Simulation summary

Compound; Space group; Functional; Result
Na3SrFe2(PO4)3; C2/c, no. 15; r²SCAN+U; frequency of the lowest-lying optical mode 70 cm⁻¹
CuBe4O5; P42/mmc; r²SCAN+U; frequency of the lowest-lying optical mode 85 cm⁻¹
Sr2RhMoO6; I4/m, no. 87; r²SCAN+U; frequency of the lowest-lying optical mode 71 cm⁻¹
Sr2TiVO6; I4/mmm, no. 139; r²SCAN+U; frequency of the lowest-lying optical mode -51 cm⁻¹
La2CuSbSe5; Pnma, no. 62; r²SCAN+rVV10; "frequency of the lowest-lying optical mode 24 cm⁻¹; highest Γ-point phonon frequency including LO–TO splitting 244 cm⁻¹"
ZrO(SeO3); Pnma, no. 62; r²SCAN+D4; "frequency of the lowest-lying optical mode 32 cm⁻¹; highest Γ-point phonon frequency including LO–TO splitting 965 cm⁻¹; combined spectral width of the hyperbolic regions 687 cm⁻¹; wavenumber of the lowest infrared-active vibration 119 cm⁻¹"
NaCd12In; Fm-3c; DFT-r2SCAN; "frequency of the lowest-lying optical mode 26 cm⁻¹; highest Γ-point phonon frequency without LO–TO splitting 152 cm⁻¹; frequency of Na vibrating in phase with its periodic images 30 cm⁻¹"
BaSr2V2O8; R-3m, no. 166; r²SCAN+rVV10; "frequency of the lowest-lying optical mode -91 cm⁻¹; highest Γ-point phonon frequency including LO–TO splitting 932 cm⁻¹"